Calculated properties

Q: What does PBEsol give for zirconium-site tantalum ($\mathrm{Ta_{Zr}}$) (site 3 of 3) in monoclinic HfZr$_5$P$_6$ in C2/m (1 in 15)?
A: The DOS near E$_F$ (about ±0.4 eV) is 0.501 states/eV per atom.

Task: estimate the r2SCAN result for orthorhombic Zr$_2$MgTi$_5$Ru$_4$ in Imma (far pair).
Answer: DOS near E$_F$ (about ±0.4 eV) 0.694 states/eV per atom and binding energy E$_b$ of the defect pair (negative for attraction) 0.079 eV

Task: estimate the r2SCAN result for hexagonal HfZr$_6$In in P$\bar{6}$m2.
Answer: DOS near E$_F$ (about ±0.4 eV) 0.892 states/eV per atom

Task: estimate the PBEsol result for germanium-site arsenic ($\mathrm{As_{Ge}}$) in cubic BaAuGe in P2$_1$3 (1 in 8).
Answer: DOS near E$_F$ (about ±0.4 eV) 0.460 states/eV per atom